Computed values

formula  space group  system  theory  result
Tl3ClBr2  P-6m2  +1.2% biaxial strain in the (0001) plane  PET-MAD-S 1.6 (machine-learned potential)  lowest optical phonon at the zone centre (negative if imaginary) 23.16 cm⁻¹
tetragonal YAg2  I4/mmm, tetragonal  -  r²SCAN  density of states within about 0.2 eV of the Fermi level 0.384 states/eV per atom; mean Fermi velocity 6.024 10⁵ m/s
trigonal Hg4SSe2Te  P3m1, trigonal  -  r²SCAN  lowest optical phonon at the zone centre (negative if imaginary) 15.23 cm⁻¹
orthorhombic Mg2SnSe3  Immm, orthorhombic  -  PBE+D3(BJ)  calculated smallest direct gap 1.072 eV